Calculated properties

Task: estimate the WC result for tetragonal Ti2CuRuNi2Al2 (P4mm) ((1,1) superlattice).
Answer: E_form -0.52 eV/atom

Task: estimate the RPBE result for InMnO3 (P63/mmc) (remark: not the ground state; doubtful: it includes the strain energy of another functional's geometry).
Answer: E_form -1.46 eV/atom

Task: estimate the DFT (PBEsol) result for a nanosheet of WS2 (remark: doubtful: it includes the strain energy of another functional's geometry).
Answer: E_form -0.91 eV/atom

Task: estimate the LAK result for tetragonal AgAuCu2Sn2 (P4/mmm) ((2,2) superlattice) (remark: doubtful: it includes the strain energy of another functional's geometry).
Answer: E_form 0.13 eV/atom

Task: estimate the PET-OMat-S (machine-learned potential) result for hexagonal Ta4Nb2C3N3 (P-62m) ((1,1) superlattice).
Answer: E_form -0.78 eV/atom

Q: What does DFT (PBEsol) give for trigonal K2PtC2 (P-3m1)?
A: The E_form is -0.04 eV/atom.

Task: estimate the PBE+D3(BJ) result for a nanosheet of PtSSe.
Answer: E_form -0.26 eV/atom

Task: estimate the PET-OMAD-S (machine-learned potential) result for hexagonal BaPtAs (P63/mmc).
Answer: E_form -0.94 eV/atom

Q: What does DFT (LDA) give for monoclinic SnGe3Se4 (Pm) (remark: doubtful: it includes the strain energy of another functional's geometry)?
A: The E_form is -0.28 eV/atom.

Q: What does PW91 give for hexagonal MoWB4 (P-6m2) ((2,2) superlattice) (remark: doubtful: it includes the strain energy of another functional's geometry)?
A: The E_form is -0.37 eV/atom.

Q: What does DFT (PBEsol) give for trigonal Cd4TeSSe2 (P3m1) ((2,2) superlattice)?
A: The E_form is -0.51 eV/atom.

Q: What does PET-OMat-S (machine-learned potential) give for monoclinic Mg6SSe5 (Cm)?
A: The E_form is -1.28 eV/atom.

Q: What does DFT (PBE) give for tetragonal Sn4TeSSe2 (P4/mmm) ((2,2) superlattice)?
A: The E_form is -0.36 eV/atom.

Task: estimate the DFT (LDA) result for a nanosheet of VS2 (remark: doubtful: it includes the strain energy of another functional's geometry).
Answer: E_form -1.01 eV/atom

Q: What does DFT (LDA) give for cubic Ba2TaSnO6 (Fm-3m) ((1,1) superlattice) (remark: doubtful: it includes the strain energy of another functional's geometry)?
A: The E_form is -2.93 eV/atom.

Task: estimate the DFT (PBE) result for ScAlN2 (P4/mmm).
Answer: E_form -1.39 eV/atom

Task: estimate the PET-OMAD-S (machine-learned potential) result for tetragonal BaAl4 (I4/mmm).
Answer: E_form -0.22 eV/atom
When it is measured, the formation enthalpy is -28 kcal/mol (298 K).

Task: estimate the DFT (PBEsol) result for trigonal CdHgZn2S2Se2 (P3m1) ((1,1) superlattice).
Answer: E_form -0.54 eV/atom

Task: estimate the PET-OMat-S (machine-learned potential) result for Cd2SeTe (P3m1).
Answer: E_form -0.53 eV/atom

Q: What does PW91 give for orthorhombic TiSiS4 (Cmmm) (remark: doubtful: it includes the strain energy of another functional's geometry)?
A: The E_form is -0.84 eV/atom.

Q: What does DFT (PBE) give for NaLiTaNbO6 (R3) (2 + 2 superlattice) (remark: doubtful: it includes the strain energy of another functional's geometry)?
A: The E_form is -2.57 eV/atom.

Q: What does DFT (PBEsol) give for chalcopyrite AgAlTe2 (remark: doubtful: it includes the strain energy of another functional's geometry)?
A: The E_form is -0.28 eV/atom.

Task: estimate the DFT (PBEsol) result for monoclinic HfZrSeSTe2 (Pm) ((1,1) superlattice) (remark: doubtful: it includes the strain energy of another functional's geometry).
Answer: E_form -1.16 eV/atom

Task: estimate the DFT (r2SCAN) result for triclinic HfZrSn2O8 (P-1) ((1,1) superlattice).
Answer: E_form -2.83 eV/atom

Q: What does PET-MAD-S 1.6 (machine-learned potential) give for monoclinic TaNbW2Ge2Si6 (Pc) ((2,2) superlattice)?
A: The E_form is -0.27 eV/atom.

Q: What does MACE-MPA-0 (machine-learned potential) give for La2Br3Cl3 (P-6) (1 + 1 superlattice)?
A: The E_form is -2.39 eV/atom.

Task: estimate the optB88-vdW result for orthorhombic SrSeS (Cmmm) ((1,1) superlattice) (remark: doubtful: it includes the strain energy of another functional's geometry).
Answer: E_form -1.43 eV/atom

Q: What does PET-OMAD-S (machine-learned potential) give for Hg2TeSe (P3m1)?
A: The E_form is -0.15 eV/atom.

Q: What does MACE-MPA-0 (machine-learned potential) give for orthorhombic PdSi?
A: The E_form is -0.55 eV/atom.
Experimentally, it has a formation enthalpy of -57.8 kJ/mol.

Q: What does MACE-MPA-0+D3(BJ) (machine-learned potential) give for a sheet of MoSeTe?
A: The E_form is -0.35 eV/atom.

Task: estimate the DFT (r2SCAN) result for rhombohedral TaNbVC2 (R3m).
Answer: E_form -0.64 eV/atom

Task: estimate the MACE-MPA-0 (machine-learned potential) result for Mn6ZnHgCN (P4mm) (1 + 1 superlattice).
Answer: E_form -0.10 eV/atom